SnHf2S2Se4 [#156], at 3 GPa; HSE06+D3; calculated electronic band gap: 0.9 eV